First-principles data

## SiH$_{4}$ on the bare IrO$_{2}$(110) surface, not dissociated, surface concentration 0.83E14 cm-2
r2SCAN+rVV10 results
remark: the thin slab distorts; at best metastable, as a reacted form is lower in r2SCAN+rVV10
shortest Si-Ir bond length between adsorbate and surface: 2.55 angstrom
shortest H-Ir bond length between adsorbate and surface: 1.62 angstrom
largest change in Si–H bond distance upon adsorption: 0.225 angstrom

## SiH$_{3}$Cl/Ir(111), clean surface, coverage 0.98 per nm², reacted: split into SiCl (on Ir) and 3 × H (on Ir), 3 Si-H bonds opened
rev-vdW-DF2 results
shortest Si-Ir bond length between adsorbate and surface: 2.29 angstrom